Calculations on LiAgLuBiTe4 in P2/m with DFT-r2SCAN yield a cell volume per atom of 29 A^3/atom.

Calculations on CdBeGeO4 in I-4 with MACE-MPA-0+D3(BJ) (machine-learned potential) yield a cell volume per atom of 12 A^3/atom.

Calculations on La2PSb in P4/mmm with PET-OMat-S (machine-learned potential) yield a cell volume per atom of 32 A^3/atom.

With revM06, we obtain for Tl2SeBr6 in I4/m (remark: doubtful) a cell volume per atom of 31 A^3/atom.